First-principles data

* rhombohedral Ga4B6O15 [R3, rhombohedral], 600 K: r2SCAN lattice thermal conductivity along the a axis within a single 100 nm grain 2.1 W m-1 K-1, κ_L along b in a single 100 nm grain 2.1 W m-1 K-1, c-axis lattice thermal conductivity of a single 100 nm grain 4.4 W m-1 K-1
* orthorhombic BaB2S6 [Cmce, orthorhombic], 300 K: r2SCAN lattice thermal conductivity along the a axis within a single 100 nm grain 2.3 W m-1 K-1, κ_L along b in a single 100 nm grain 2.0 W m-1 K-1, c-axis lattice thermal conductivity of a single 100 nm grain 0.45 W m-1 K-1
* hexagonal SrCdOS [P63mc, hexagonal], 300 K: r2SCAN lattice thermal conductivity along the a axis within a single 100 nm grain 3.7 W m-1 K-1, κ_L along b in a single 100 nm grain 3.7 W m-1 K-1, c-axis lattice thermal conductivity of a single 100 nm grain 2.3 W m-1 K-1
* Ca3GeN3 [R-3], at 300 K: r2SCAN lattice thermal conductivity along the a axis within a single 100 nm grain 4.5 W m-1 K-1, κ_L along b in a single 100 nm grain 4.5 W m-1 K-1, c-axis lattice thermal conductivity of a single 100 nm grain 4.2 W m-1 K-1
* rhombohedral Sr3FeScO6 [R-3c, rhombohedral], 600 K: r2SCAN+U lattice thermal conductivity along the a axis within a single 100 nm grain 2.0 W m-1 K-1, κ_L along b in a single 100 nm grain 2.0 W m-1 K-1, c-axis lattice thermal conductivity of a single 100 nm grain 4.7 W m-1 K-1
* orthorhombic BaLu2O4 [Cmcm, orthorhombic], 300 K: r2SCAN lattice thermal conductivity along the a axis within a single 100 nm grain 7.9 W m-1 K-1, κ_L along b in a single 100 nm grain 4.1 W m-1 K-1, c-axis lattice thermal conductivity of a single 100 nm grain 3.7 W m-1 K-1
* orthorhombic YMoN3 [Ama2, orthorhombic], 300 K: r2SCAN lattice thermal conductivity along the a axis within a single 100 nm grain 5.8 W m-1 K-1, κ_L along b in a single 100 nm grain 2.3 W m-1 K-1, c-axis lattice thermal conductivity of a single 100 nm grain 2.5 W m-1 K-1
* orthorhombic ZnMnAlS4 [Imma, orthorhombic], 600 K: r2SCAN (remark: metallic, and in good metals electrons carry most of the heat; the lattice part leaves out scattering by electrons, so may be too high) lattice thermal conductivity along the a axis within a single 100 nm grain 2.5 W m-1 K-1, κ_L along b in a single 100 nm grain 2.8 W m-1 K-1, c-axis lattice thermal conductivity of a single 100 nm grain 2.8 W m-1 K-1
* tetragonal AgCuIn2Se4 [I-42m, tetragonal], 300 K: r2SCAN+rVV10 lattice thermal conductivity along the a axis within a single 100 nm grain 1.4 W m-1 K-1, κ_L along b in a single 100 nm grain 1.4 W m-1 K-1, c-axis lattice thermal conductivity of a single 100 nm grain 0.93 W m-1 K-1
* monoclinic Ca5Mn4O9 [Cm, monoclinic], 300 K: r2SCAN+U lattice thermal conductivity along the a axis within a single 100 nm grain 2.3 W m-1 K-1, κ_L along b in a single 100 nm grain 3.2 W m-1 K-1, c-axis lattice thermal conductivity of a single 100 nm grain 2.2 W m-1 K-1
* CdGeAsP [I212121], at 600 K: r2SCAN lattice thermal conductivity along the a axis within a single 100 nm grain 1.9 W m-1 K-1, κ_L along b in a single 100 nm grain 2.0 W m-1 K-1, c-axis lattice thermal conductivity of a single 100 nm grain 1.7 W m-1 K-1
* trigonal ZnCoTeO6 [P-31c, trigonal], 300 K: r2SCAN+U lattice thermal conductivity along the a axis within a single 100 nm grain 5.0 W m-1 K-1, κ_L along b in a single 100 nm grain 5.0 W m-1 K-1, c-axis lattice thermal conductivity of a single 100 nm grain 3.0 W m-1 K-1
* KPaAs2 [R-3m], at 300 K: r2SCAN+rVV10 lattice thermal conductivity along the a axis within a single 100 nm grain 5.8 W m-1 K-1, κ_L along b in a single 100 nm grain 5.8 W m-1 K-1, c-axis lattice thermal conductivity of a single 100 nm grain 1.1 W m-1 K-1
* alpha-hydrogen iodate, 300 K: r2SCAN+rVV10 lattice thermal conductivity along the a axis within a single 100 nm grain 1.4 W m-1 K-1, κ_L along b in a single 100 nm grain 2.4 W m-1 K-1, c-axis lattice thermal conductivity of a single 100 nm grain 1.9 W m-1 K-1
* triclinic Cu2Mg(PO4)2 [P1, triclinic], 300 K: r2SCAN lattice thermal conductivity along the a axis within a single 100 nm grain 4.6 W m-1 K-1, κ_L along b in a single 100 nm grain 3.2 W m-1 K-1, c-axis lattice thermal conductivity of a single 100 nm grain 4.1 W m-1 K-1
* tetragonal Zn3BeO4 [I-42m, tetragonal], 300 K: r2SCAN lattice thermal conductivity along the a axis within a single 100 nm grain 11 W m-1 K-1, κ_L along b in a single 100 nm grain 11 W m-1 K-1, c-axis lattice thermal conductivity of a single 100 nm grain 9.4 W m-1 K-1
* monoclinic Ca2MnWO6 [P21/c, monoclinic], 300 K: r2SCAN+U lattice thermal conductivity along the a axis within a single 100 nm grain 3.0 W m-1 K-1, κ_L along b in a single 100 nm grain 2.7 W m-1 K-1, c-axis lattice thermal conductivity of a single 100 nm grain 2.9 W m-1 K-1
* orthorhombic Ba2GeS3F2 [Pnma, orthorhombic], 600 K: r2SCAN lattice thermal conductivity along the a axis within a single 100 nm grain 1.5 W m-1 K-1, κ_L along b in a single 100 nm grain 0.96 W m-1 K-1, c-axis lattice thermal conductivity of a single 100 nm grain 0.94 W m-1 K-1
* orthorhombic YMoO3 [Pnma, orthorhombic], 300 K: r2SCAN+U lattice thermal conductivity along the a axis within a single 100 nm grain 1.9 W m-1 K-1, κ_L along b in a single 100 nm grain 1.8 W m-1 K-1, c-axis lattice thermal conductivity of a single 100 nm grain 1.6 W m-1 K-1
* trigonal WMo3Se4S4 [P3m1, trigonal], 600 K: r2SCAN+rVV10 lattice thermal conductivity along the a axis within a single 100 nm grain 20 W m-1 K-1, κ_L along b in a single 100 nm grain 20 W m-1 K-1, c-axis lattice thermal conductivity of a single 100 nm grain 0.24 W m-1 K-1
* beta-tellurium(I) iodide, 300 K: r2SCAN+rVV10 lattice thermal conductivity along the a axis within a single 100 nm grain 0.34 W m-1 K-1, κ_L along b in a single 100 nm grain 1.7 W m-1 K-1, c-axis lattice thermal conductivity of a single 100 nm grain 0.31 W m-1 K-1
* orthorhombic ZnScInS4 [Imma, orthorhombic], 600 K: r2SCAN lattice thermal conductivity along the a axis within a single 100 nm grain 2.0 W m-1 K-1, κ_L along b in a single 100 nm grain 1.6 W m-1 K-1, c-axis lattice thermal conductivity of a single 100 nm grain 1.6 W m-1 K-1
* tetragonal CuMg2AlSe4 [I-42m, tetragonal], 600 K: r2SCAN lattice thermal conductivity along the a axis within a single 100 nm grain 1.7 W m-1 K-1, κ_L along b in a single 100 nm grain 1.7 W m-1 K-1, c-axis lattice thermal conductivity of a single 100 nm grain 1.6 W m-1 K-1
* monoclinic Zn2HfO4 [C2/m, monoclinic], 600 K: r2SCAN lattice thermal conductivity along the a axis within a single 100 nm grain 3.0 W m-1 K-1, κ_L along b in a single 100 nm grain 5.6 W m-1 K-1, c-axis lattice thermal conductivity of a single 100 nm grain 3.7 W m-1 K-1